{"formula": "Li2AgAl3O6", "sg": "C2/m", "case": "(001) plane strained biaxially by -0.8%", "xc": "MACE-MPA-0 (machine-learned potential)", "strain energy Es [meV/atom]": 0.941, "mean in-plane stress σ∥ (positive = tensile) [GPa]": -2.029}
{"formula": "Mg2OsH6", "sg": "Fm-3m", "case": "(111) plane strained biaxially by +2%", "xc": "PW91", "strain energy Es [meV/atom]": 2.752, "mean in-plane stress σ∥ (positive = tensile) [GPa]": 3.086}
{"formula": "MnFe3Ni4", "sg": "P2/m", "case": "(001) plane strained biaxially by -1.5%", "xc": "DFT-PBEsol", "remark": "doubtful", "strain energy Es [meV/atom]": 6.895}
{"formula": "InGaTe2", "sg": "I4/mcm", "case": "(001) plane strained biaxially by +2.4%", "xc": "DFT-r2SCAN", "strain energy Es [meV/atom]": 4.578, "mean in-plane stress σ∥ (positive = tensile) [GPa]": 1.010}
{"formula": "SnSi2", "sg": "P3m1", "case": "-3.6% biaxial strain in the (0001) plane, other dimensions held", "xc": "CHGNet 0.3.0 (machine-learned potential)", "remark": "doubtful: it relaxed to a cell whose proportions differ from the given one's by over 8%", "strain energy Es [meV/atom]": 22.61, "mean in-plane stress σ∥ (positive = tensile) [GPa]": -4.503}
{"formula": "AgCuGa2Se4", "sg": "I-4", "case": "-1.5% [110] uniaxial strain", "xc": "MACE-MPA-0 (machine-learned potential)", "strain energy Es [meV/atom]": 0.946, "uniaxial stress (+ tensile, − compressive) [GPa]": -0.836}
{"formula": "Al6MoO12", "sg": "R-3", "case": "+3.38% shear, axes [11-20] and [1-100]", "xc": "DFT-r2SCAN", "strain energy Es [meV/atom]": 4.336, "shear stress σs [GPa]": 4.565}
{"formula": "TiSiO4", "sg": "P2", "case": "+3% [001] uniaxial strain, lateral dimensions fixed", "xc": "rigid-ion Morse (force field)", "strain energy Es [meV/atom]": 3.187, "uniaxial stress (+ tensile, − compressive) [GPa]": 2.284}
{"formula": "Cs3CuF5", "sg": "P4/mbm", "case": "+3% [110] uniaxial strain", "xc": "PET-OMat-S (machine-learned potential)", "strain energy Es [meV/atom]": 1.592, "uniaxial stress (+ tensile, − compressive) [GPa]": 0.697}
{"formula": "RuFeS4", "sg": "P2/m", "case": "(010) plane strained biaxially by +1%", "xc": "SevenNet-l3i5 (machine-learned potential)", "strain energy Es [meV/atom]": 2.141, "mean in-plane stress σ∥ (positive = tensile) [GPa]": 2.301}
{"formula": "Ga2AlAs3", "sg": "Imm2", "case": "(001) plane strained biaxially by +1.6%", "xc": "GFN1-xTB (tight binding)", "strain energy Es [meV/atom]": 2.892, "mean in-plane stress σ∥ (positive = tensile) [GPa]": 1.185}
{"formula": "Ti2SeS", "sg": "Imm2", "case": "(100) plane strained biaxially by -1.5%", "xc": "PET-OMAD-S (machine-learned potential)", "strain energy Es [meV/atom]": 6.425, "mean in-plane stress σ∥ (positive = tensile) [GPa]": -4.483}